Computed values

formula	space group	case	theory	result	experiment
monoclinic Sn2N3O10	Cm, #8	-	r2SCAN	D_calc 3.541 g/cm^3; mean nearest-neighbor separation 1.402 Å; cell length a 5.999 Å; cell length b 15.16 Å; c-axis length 4.785 Å; lattice angle β of the conventional cell 108.8 deg	-
orthorhombic CZGSe (Cu2ZnGeSe4)	Pmn2_1, #31	-	r2SCAN	D_calc 5.535 g/cm^3; mean nearest-neighbor separation 2.399 Å; cell length a 7.846 Å; cell length b 6.834 Å; c-axis length 6.503 Å; mean distance d_avg of the 4 nearest atoms from the Ge site 2.404 Å	Cu2ZnGeSe4 (tetragonal): density 5.5 g/cm³ (experimental)
tetragonal Ti2SiBiTe2	P-4m2, #115	-	r²SCAN+D3(BJ)	D_calc 7.700 g/cm^3; mean nearest-neighbor separation 2.873 Å; cell length a 3.943 Å; c-axis length 8.157 Å; mean distance d_avg of the 8 nearest atoms from the Bi site 2.831 Å	-
trigonal SnMo3S2Te6	P3m1, #156	-	r²SCAN+rVV10	D_calc 6.940 g/cm^3; mean nearest-neighbor separation 2.759 Å; cell length a 3.415 Å; c-axis length 29.29 Å; mean distance d_avg of the 6 nearest atoms from the Sn site 3.271 Å	-
SrCu4Ge3	P4/mmm	-	r2SCAN	D_calc 6.831 g/cm^3; mean nearest-neighbor separation 2.553 Å; cell length a 4.196 Å; c-axis length 7.729 Å; mean distance d_avg of the 4 nearest atoms from the Cu site 2.464 Å	-
orthorhombic lanthanum monogermanide (LaGe)	Cmcm, #63	-	r2SCAN	D_calc 6.479 g/cm^3; mean nearest-neighbor separation 2.944 Å; cell length a 4.628 Å; cell length b 11.35 Å; c-axis length 4.127 Å; mean distance d_avg of the 7 nearest atoms from the La site 3.239 Å	-
monoclinic Co2Fe5Pd3	P2/m, #10	-	PBEsol	D_calc 9.620 g/cm^3; mean nearest-neighbor separation 2.472 Å; cell length a 4.397 Å; cell length b 2.685 Å; c-axis length 10.49 Å; lattice angle β of the conventional cell 92.86 deg	-
rhombohedral AlBSb2	R3m, #160	-	PBEsol	D_calc 5.016 g/cm^3; mean nearest-neighbor separation 2.379 Å; cell length a 3.993 Å; c-axis length 20.24 Å; mean distance d_avg of the 4 nearest atoms from the Al site 2.585 Å	-
tetragonal lithium gallium sulfide (LiGaS2)	I-42d, #122	-	HSE06	D_calc 2.928 g/cm^3; mean nearest-neighbor separation 2.319 Å; cell length a 5.565 Å; c-axis length 10.31 Å; mean distance d_avg of the 4 nearest atoms from the Li site 2.425 Å	LiGaS2 (Pna21): density 2.94 g/cm³ (calculated X-ray density)
tetragonal CaCoNiPb2	P4_2/mmc, #131	-	r2SCAN	D_calc 8.498 g/cm^3; mean nearest-neighbor separation 2.760 Å; cell length a 4.443 Å; c-axis length 11.33 Å; mean distance d_avg of the 5 nearest atoms from the Pb site 2.672 Å	-
orthorhombic Ir4CuNi3	Pmm2, #25	-	r2SCAN	D_calc 16.44 g/cm^3; mean nearest-neighbor separation 2.563 Å	-
trigonal MgAl2GeO6	P-3m1, #164	-	r²SCAN+D3(BJ)	D_calc 3.957 g/cm^3; mean nearest-neighbor separation 1.822 Å; cell length a 2.955 Å; c-axis length 13.70 Å; mean distance d_avg of the 6 nearest atoms from the Ge site 1.940 Å	-
monoclinic TaCoIrAl5	P2, #3	P2 order	r2SCAN	D_calc 8.172 g/cm^3; mean nearest-neighbor separation 2.580 Å; cell length a 5.332 Å; cell length b 8.208 Å; c-axis length 8.268 Å; lattice angle β of the conventional cell 107.2 deg	-
orthorhombic SrCaCuO2F2	Cmcm, #63	-	r2SCAN	D_calc 4.639 g/cm^3; mean nearest-neighbor separation 2.201 Å; cell length a 5.530 Å; cell length b 12.29 Å; c-axis length 5.504 Å; mean distance d_avg of the 8 nearest atoms from the Ca site 2.461 Å	-
BaMgMnO4	I4mm	-	r2SCAN	D_calc 4.945 g/cm^3; mean nearest-neighbor separation 2.010 Å; cell length a 3.750 Å; c-axis length 13.40 Å; mean distance d_avg of the 9 nearest atoms from the Mg site 2.498 Å	-
rhombohedral AlB6Sb7	R3, #146	-	HSE06	D_calc 5.802 g/cm^3; mean nearest-neighbor separation 2.291 Å; cell length a 10.03 Å; c-axis length 9.306 Å; avg. 1NN shell distance (Sb site) 2.283 Å	-
cubic EuMg2La	Fm-3m, #225	-	PBEsol	D_calc 4.685 g/cm^3; mean nearest-neighbor separation 3.393 Å; cell length a 7.837 Å; mean distance d_avg of the 8 nearest atoms from the Eu site 3.393 Å	-
orthorhombic MoTeSe	Pmn2_1, #31	-	r2SCAN	D_calc 7.757 g/cm^3; mean nearest-neighbor separation 2.578 Å; cell length a 3.413 Å; cell length b 5.772 Å; c-axis length 6.575 Å; mean distance d_avg of the 6 nearest atoms from the Mo site 2.620 Å	-
orthorhombic PtFeNi4	Pmmm, #47	-	PBEsol	D_calc 11.79 g/cm^3; mean nearest-neighbor separation 2.456 Å; cell length a 2.571 Å; cell length b 3.502 Å; c-axis length 7.599 Å; mean distance d_avg of the 12 nearest atoms from the Pt site 2.569 Å	-
orthorhombic Ru7Ge4	Imm2, #44	-	r2SCAN	D_calc 10.54 g/cm^3; mean nearest-neighbor separation 2.441 Å; cell length a 3.952 Å; cell length b 11.25 Å; c-axis length 7.069 Å; avg. 1NN shell distance (Ru site) 2.770 Å	-
MnFe5CoGe	P2/m	P2/m order with 29% unlike pairs	PBEsol	D_calc 8.713 g/cm^3; mean nearest-neighbor separation 2.405 Å; cell length a 6.864 Å; cell length b 3.969 Å; c-axis length 6.901 Å; lattice angle β of the conventional cell 109.2 deg	-
trigonal ZrPtSnSe6	P3m1, #156	-	rev-vdW-DF2	D_calc 6.750 g/cm^3; mean nearest-neighbor separation 2.657 Å; cell length a 3.795 Å; c-axis length 17.33 Å; mean distance d_avg of the 6 nearest atoms from the Pt site 2.539 Å	-
tetragonal MnFe5Pd2	I4/mmm, #139	-	PBEsol	D_calc 9.036 g/cm^3; mean nearest-neighbor separation 2.547 Å; cell length a 5.095 Å; c-axis length 7.746 Å; mean distance d_avg of the 8 nearest atoms from the Pd site 2.596 Å	-
GePtS2Te2	P-3m1	-	r²SCAN+rVV10	D_calc 7.426 g/cm^3; mean nearest-neighbor separation 2.620 Å; cell length a 3.852 Å; c-axis length 10.22 Å; mean distance d_avg of the 6 nearest atoms from the Pt site 2.660 Å	-
rhombohedral Ga4AlInN6	R3, #146	-	r2SCAN	D_calc 5.882 g/cm^3; mean nearest-neighbor separation 1.939 Å; cell length a 5.603 Å; c-axis length 15.72 Å; mean distance d_avg of the 4 nearest atoms from the In site 2.128 Å	-
monoclinic ordered Hg0.6Zn0.4Te	Cm, #8	-	PBEsol	D_calc 7.171 g/cm^3; mean nearest-neighbor separation 2.687 Å; cell length a 14.84 Å; cell length b 4.474 Å; c-axis length 10.97 Å; lattice angle β of the conventional cell 119.4 deg	-
rhombohedral ordered Rb0.8Na0.2H	R-3m, #166	-	HSE06	D_calc 2.517 g/cm^3; mean nearest-neighbor separation 2.878 Å; cell length a 4.087 Å; c-axis length 50.60 Å; mean distance d_avg of the 6 nearest atoms from the Na site 2.700 Å	-
orthorhombic SnSi2O4	Pmc2_1, #26	-	r2SCAN	D_calc 4.943 g/cm^3; mean nearest-neighbor separation 1.814 Å; cell length a 5.374 Å; cell length b 8.381 Å; c-axis length 7.128 Å; avg. 1NN shell distance (Si site) 1.816 Å	-
tetragonal HfZr2Pt4As4	I-42m, #121	-	HSE06	D_calc 10.63 g/cm^3; mean nearest-neighbor separation 2.614 Å; cell length a 6.121 Å; c-axis length 12.02 Å; avg. 1NN shell distance (As site) 2.768 Å	-
orthorhombic SrPbSnO4	Cmcm, #63	-	HSE06	D_calc 7.566 g/cm^3; mean nearest-neighbor separation 2.144 Å; cell length a 5.744 Å; cell length b 12.67 Å; c-axis length 5.759 Å; avg. 1NN shell distance (Pb site) 2.349 Å	-
C18H14N2O2Te2	P21/c	-	r²SCAN+D3(BJ)	D_calc 2.248 g/cm^3; mean nearest-neighbor separation 1.219 Å; cell length a 4.310 Å; cell length b 9.615 Å; c-axis length 19.46 Å; lattice angle β of the conventional cell 92.16 deg	-
cubic Cr7Si	Pm-3, #200	-	r2SCAN	D_calc 7.203 g/cm^3; mean nearest-neighbor separation 2.303 Å; cell length a 4.488 Å; mean distance d_avg of the 12 nearest atoms from the Si site 2.507 Å	-